Computed values

formula	space group	case	observed	functional	remark	result
tetragonal MoSiC2	P-4m2	-	-	DFT-PBEsol	-	bulk elastic modulus 217 GPa
rhombohedral ordered Sc0.5In0.5N	R-3m	substitutional Pb on the Sc site, 1/7 substitution	-	DFT-PBEsol	-	substitution energy 6.83 eV
rhombohedral ordered Ga0.25In0.75As	R3m	(11-20) facet, 10.8-Å-thick slab	-	DFT-PBE	-	EA 4.24 eV
orthorhombic Ni2AlAs	Pmc2_1	-	-	DFT-PBE	-	density of states within about 0.2 eV of the Fermi energy 0.352 states/eV per atom
In2CS	P3m1	-	-	PET-MAD-S 1.6 (machine-learned potential)	-	elastic tensor component C44 17.45 GPa; Poisson's ratio from the Hill-averaged bulk and shear moduli 0.308; longitudinal sound velocity vl (polycrystalline) 4.571 km s⁻¹; vt (polycrystal) 2.410 km s⁻¹; θD from the mean sound velocity 291.2 K
rock-salt SnSe	-	(001) facet, 14.9-Å-thick slab	-	DFT-PBEsol	-	average nearest-neighbor distance ⟨dNN⟩ 2.839 Å; slab thickness between the outermost nuclei 11.72 Å; closest atom–atom distance 2.797 Å
cubic BAs	F-43m	-	-	DFT-r2SCAN	-	ΔHf -0.11 eV/atom
1T-SnSSe	-	-	-	PET-OMat-S+D3(BJ) (machine-learned potential)	-	atomic volume 24.3 A^3/atom
rhombohedral CuAlTe2	R-3m	(11-20) facet, 8.0-Å-thick slab	-	PET-MAD-S 1.6 (machine-learned potential)	-	surface energy σ 0.09 J m-2
rhombohedral ordered Cd0.5Zn0.5Te	R3m	(11-20) facet, 6.6-Å-thick slab	-	PBE0@PBE	-	calculated band-gap energy 2.97 eV
NiSb2Te4	R-3m	-	-	rev-vdW-DF2	-	unit cell dimension a 4.080 Å; lattice parameter c 40.17 Å; density 6.990 g/cc; average nearest-neighbor distance ⟨dNN⟩ 2.866 Å; mean interlayer distance 13.39 Å
monoclinic W2MoN3	Cm	(010) facet, 8.6-Å-thick slab	-	r²SCAN+D3(BJ)-ATM	doubtful: it includes the strain energy of another functional's geometry	surface energy σ 2.20 J m-2
CuAu-type In0.5Ga0.5P	-	neutral vacancy on the In sublattice, 32 atoms per supercell	In0.5Ga0.5P (phase not stated): band gap = 1.83 eV (p-type)	DFT-PBEsol	doubtful: the moment doesn't fit the electron count, so bands are partly filled on this k-mesh	calculated widest DOS gap near the Fermi level EF 0.763 eV; calculated HOMO-LUMO gap 0.000 eV
rhombohedral ordered CdSe0.5Te0.5	R3m	-	-	AM05	-	calculated HOMO-LUMO gap 0.190 eV
alpha-quartz GeO2	-	neutral vacancy on the Ge sublattice, 27 atoms per supercell	-	DFT-r2SCAN	-	net spin magnetic moment per cell 4 Bohr magnetons; largest atomic spin magnetic moment 0.887 Bohr magnetons
GaAl	Cm	(010) surface, 5.9 Å film	-	DFT-PBEsol	-	average nearest-neighbor distance ⟨dNN⟩ 2.753 Å; slab thickness between the outermost nuclei 4.749 Å; closest atom–atom distance 2.719 Å
trigonal Mg3Sb2	-	substitutional Ag on the Mg site (6-fold site), -1.5% biaxial strain in the (0001) plane, 1/27 doping	-	DFT-PBEsol	doubtful	net spin magnetic moment per cell 0.500 Bohr magnetons; largest atomic spin magnetic moment 0.049 Bohr magnetons
rhombohedral InAlO3	R3c	-	-	SevenNet-l3i5+D3(BJ) (machine-learned potential)	-	ΔHf -2.33 eV/atom
monoclinic Sb2S3	C2/m	two-dimensional crystal, thickness 1 layer	-	HSE06@PBE	-	EA 4.57 eV
La3AgSiS7	P63	neutral La interstitial, 24-atom cell, from the pure elements	-	DFT (LDA)	-	defect formation energy 1.32 eV
In2GeCl3I3	R3m	-	-	DFT (LDA)	-	ΔHf -0.77 eV/atom
tetragonal Al3Sn	I4/mmm	-	-	PET-OMAD-S (machine-learned potential)	-	atomic volume 18.9 A^3/atom
ThSiO4	I41/amd	(110) surface, 7.6 Å film	-	r²SCAN+SOC	-	calculated band-gap energy 4.59 eV
AgIr3	Pm-3m	-	-	DFT (LDA)	-	density of states within about 0.4 eV of the Fermi energy 1.424 states/eV per atom